Simulation summary

With r2SCAN+U, we obtain for Nb4VO12 (P1) (remark: without LO-TO splitting) a top zone-centre optical mode of 955 cm-1.
Calculations on Ca2SnVO6 (P21/c) with r2SCAN+U (remark: without LO-TO splitting) yield a top zone-centre optical mode of 759 cm-1.
Calculations on Y3Fe2Ga3O12 (Ia-3d) with r2SCAN+U (remark: without LO-TO splitting) yield a top zone-centre optical mode of 738 cm-1.
With r²SCAN, we obtain for CaTi(BO3)2 (R-3) (remark: without LO-TO splitting) a top zone-centre optical mode of 1227 cm-1.